DFT results

hexagonal TiTaSi4 (space group P6_222)
functional: r2SCAN meta-GGA
crystallographic density Dx: 6.65 g cm⁻³
formation energy with respect to competing phases: 1 meV per atom
E_coh: 5.73 eV per atom
density of states at the Fermi level: 0.21 per eV per atom